When an In atom (neighbours O at 2.03, 2.13, 2.18 and 2.20 Å; nearest metal Zn at 3.03 Å; 1.82 Å from the defect) with the most spin in its sphere at an O vacancy (charge +1; the missing O was bonded to 2 In, 1 Ga and 1 Zn; nearest metals In at 1.8 Å, In at 2.1 Å, Ga at 2.1 Å, Zn at 2.7 Å and In at 3.1 Å) in a-InGaZnO4 is calculated with r2SCAN (remark: a learned potential made the glass), the net s spin on the atom (in its PAW sphere) is 0.079 electrons, the net p spin on the atom (in its PAW sphere) is 0.064 electrons and the net d spin on the atom (in its PAW sphere) is 0.008 electrons.